Computed values

We ran r2SCAN on tetragonal Sb1 Y1 Zr1 (space group I4/mmm) (remark: the magnetic order is undecided) and found that its net magnetization is 0.13 μB/atom. We ran r2SCAN on Sc3O (space group P-3m1) (remark: the magnetic order is undecided) and found that its net magnetization is 0.00 μB/atom. When cubic O4 Sc2 Sr1 (space group Fd-3m) is calculated with PBEsol, the net magnetization is 0.00 μB/atom. We ran r2SCAN+rVV10 on NaInSn2Se2S4 (space group C2/m) and found that its net magnetization is 0.00 μB/atom. We ran r2SCAN+U on trigonal Mo1 O6 Ta2 (space group P-31m) and found that its net magnetization is 0.00 μB/atom. When orthorhombic Al16 In16 Mo1 Sb31 (space group Cmm2) is calculated with r2SCAN+rVV10, the net magnetization is 0.00 μB/atom. When orthorhombic N2 Re5 Ru1 (space group Pmc2_1) is calculated with r2SCAN, the net magnetization is 0.00 μB/atom. When tetragonal N2 Na1 Nb1 (space group I-42d) is calculated with r2SCAN, the net magnetization is 0.00 μB/atom. We ran r2SCAN on tetragonal Ba6 Ca1 Ni2 O18 W3 (space group I4/m) and found that its net magnetization is 0.00 μB/atom. We ran r2SCAN on cubic Al2 Hg1 O4 (space group Fd-3m) and found that its net magnetization is 0.00 μB/atom. When KScSe2 (space group C2/c) is calculated with HSE06, the net magnetization is 0.00 μB/atom. We ran r2SCAN+rVV10 on tetragonal Br2 Ca1 F2 Rb2 (space group I4/mmm) and found that its net magnetization is 0.00 μB/atom.